First-principles data

transition-state theory on r2SCAN+rVV10 run on amorphous Hf2Si2O5N2, reaction Si-O + NH3 → Si-NH2 + H-O of one molecule with one Si-O bond, at one 1.61 Å bond picked for a low product, with the attacked Si bonded to 3 O and 1 N, and the leaving O to 1 Si and 1 Hf at an angle of 97° to the bond (remark: not checked against measurements; a learned potential made the glass; other bonds change too; may be several orders of magnitude too high; the search is unsure in glasses with a metal; the highest of 2 saddles; no tunnelling or back reaction) finished: log10 of the rate per bond in s⁻¹ (in equilibrium with the gas at 1 bar, 25 °C) = -13.8
B3LYP-D4/C-PCM run on reaction in which H2O2 keeps its own O–O bond while splitting the Ge–O bond of GeF3–OSi(OH)3 (a cluster model of germanium silicate) in water, with 3 extra explicit water molecules and 1 M etchant, via an associative route (remark: this method missed its lab check; counts from a minimum that may not be reached) finished: Gibbs energy rise at 25 °C (between the two points that set ωB97M-V's barrier) = 42.2 kJ/mol
HSE06 run on O vacancy with added 2 Cl near the interface of SiO2 on Si(001) (model 2), 0.8 Å deep in Si, measured from interface 1 (remark: one site in one model; this method missed its lab check) finished: isotropic Si-29 hyperfine coupling of the atom with the most spin (charge state +1) = -197.0 MHz
PBEsol on r2SCAN geometries run on Re substituted at the Ni position in non-crystalline Ni60Nb40, average over sites (remark: not checked against measurements; a learned potential made the glass; only 2 sites gave a value; sites were chosen for an easy hop of the host's atom) finished: binding energy to a neighbouring Ni vacancy (positive if they attract) = 0.08 eV, barrier to hop into a neighbouring Ni vacancy = 0.24 eV
HSE06 run on 4H-SiC in P63mc, B on Si's site next to C on Si's site, 4H polytype, charge 0, spin 1/2, on the quasi-cubic site of Si and the quasi-cubic site of Si, about C1 symmetry, nucleus: Si with 4 C at 1.86 to 1.92 Å, 1.92 Å from the atom with the most spin finished: net spin on the atom (in its Voronoi cell) = 0.012 electrons, net s spin on the atom (in its PAW sphere) = -0.003 electrons, net p spin on the atom (in its PAW sphere) = -0.008 electrons, net d spin on the atom (in its PAW sphere) = 0.011 electrons
LAK on r2SCAN geometries run on amorphous Ga-Zn mixed oxide with a molar Ga-to-Zn ratio of 1:2, Zn atom (bonded to 5 O; to 4 O without the defect; 3.91 Å from the defect) at interstitial H (charge -1; as H on metal; nearest metals Ga at 1.5 Å, Ga at 2.6 Å, Zn at 2.9 Å, Zn at 3.0 Å and Ga at 3.1 Å) (remark: such values missed their lab check; a learned potential made the glass; usually not the lowest form at this charge; includes a lasting rearrangement of the glass) finished: quadrupole coupling C_Q of ⁶⁷Zn = 12.0 MHz
r2SCAN-D4//rev-vdW-DF2 run on solid Al2(C6H14NO)2(Me)4 (C6H14NO has SMILES CC(C)N([O-])C(C)C), molecular crystal, space group P-1, 1 formula unit per primitive cell (remark: the same calculation in rev-vdW-DF2 missed its lab check on differences between like compounds; melting and decomposition are ignored; this method overstates metal-organics' vapor pressures, on average over tenfold; a very soft mode may overstate the entropy and pressure) finished: log10 of the vapor pressure in Pa (25 °C) = -1.7, log10 of the vapor pressure in Pa (125 °C) = 3.1, log10 of the vapor pressure in Pa (175 °C) = 4.7, log10 of the vapor pressure in Pa (225 °C) = 6.0, sublimation temperature at a vapor pressure of 1 Torr = 372 K
HSE06 on r2SCAN geometries run on amorphous In-Ga mixed oxide with a molar In-to-Ga ratio of 1:5, O atom (bonded to 1 In and 2 Ga; 3.00 Å from the defect) at interstitial H (charge +1; as a hydroxyl; nearest metals Ga at 2.5 Å, Ga at 2.6 Å, In at 2.8 Å, Ga at 2.8 Å and Ga at 2.8 Å) (remark: such values missed their lab check; a learned potential made the glass; includes a lasting rearrangement of the glass) finished: quadrupole coupling C_Q of ¹⁷O = 7.43 MHz
ωB97M-V//ωB97X-D3(BJ) run on gas-phase protolysis MoCp2Cl2 + HCOOH → Mo(HCOO)CpCl2 + CpH (remark: this method missed its lab check on activation energies) finished: activation enthalpy at 298 K (from separated reactants, triplet path) = 119.3 kJ/mol
ωB97X-D3(BJ) run on homogeneous gas reaction in which WCl5 and GeH4 swap ligands to yield WHCl4 and GeH3Cl finished: activation entropy at 298 K and 1 bar (from separated reactants, doublet path) = -142.7 J/(mol K), zero-point contribution to the activation enthalpy (from separated reactants, doublet path) = 7.7 kJ/mol
HISS run on As vacancy in the interfacial region between HfO2 and the In-terminated InAs(001) substrate, IF 1, upper cation-terminated (001) InAs face against HfO2, depth 1.9 Å in InAs, NN: 4 In (remark: one site in one model; not converged with the cell's size; the same calculation in HSE06 missed its lab check) finished: effective correlation energy U (charge +2) = -0.26 eV, effective correlation energy U (charge +1) = 0.75 eV
HSE06-D3(BJ)//r2SCAN+rVV10 run on bare α-quartz SiO2(0001), closed by siloxane bridges, etch step (*O)4Si + HF(g) → (*O)3SiF + *OH (HF breaking the Si-O back bond), 1.44 nm² surface cell (remark: not checked against measurements) finished: reaction energy (from the separated reactants to the product, at the best site found) = -0.99 eV
HISS run on a C vacancy near the interface of SiO2 on the polar faces of 4H-SiC (model 3), 0.7 Å into the 4H-SiC from interface 2, the C face, (000-1), of 4H-SiC against SiO2, at a site bonded to 4 Si (remark: one site in one model; shallow levels aren't counted; the defect moves or rebonds away from this site; includes a wider rearrangement of the stack) finished: stable charge with the Fermi level at the VBM of 4H-SiC = 2 e, stable charge with the Fermi level at the CBM of 4H-SiC = 0.00 e
TASK run on Zn_Al near the a-Al2O3/a-In3GaZn2O8 interface, a-Al2O3 side, 1.2 Å from interface 2, site with 4 O nearest neighbors (remark: one site in one model; one charge is only metastable; the same calculation in HSE06 missed its lab check) finished: transition level above valence band of amorphous In3GaZn2O8 (0/-1) = -0.40 eV
DD-PBE0 on HSE06 geometries run on MgO in Fm-3m, B on Mg's site next to Ti on Mg's site, charge 0, spin 3/2, about C1 symmetry, nucleus: Ti with 6 O at 2.08 to 2.26 Å, part of the defect and with the most spin (remark: transition-metal guests' couplings missed their lab check; a state with opposed spins is lower; the ground state is unsure; much of the isotropic part may be the PAW potential's error; the orbital term is left out, and may be large) finished: isotropic ⁴⁷Ti hyperfine coupling a = 27.9 MHz
HSE06 run on HfZrO4 in Pc, Mg on Hf's site next to a vacancy of O, on the O site with 2 Hf + 2 Zr neighbours at a mean 2.19 Å, net spin 1 μB at charge -1 and 0 μB at charge -2, in a metastable form at charge -1 (remark: such values missed their lab check) finished: relaxation energy (charge -1, from the geometry of charge -2) = 0.94 eV, Huang Rhys factor (charge -1, from the geometry of charge -2) = 25, effective phonon energy (charge -1, along the -1/-2 configuration coordinate) = 30 meV, relaxation energy (charge -2, from the geometry of charge -1) = 0.89 eV, Huang Rhys factor (charge -2, from the geometry of charge -1) = 23, effective phonon energy (charge -2, along the -1/-2 configuration coordinate) = 30 meV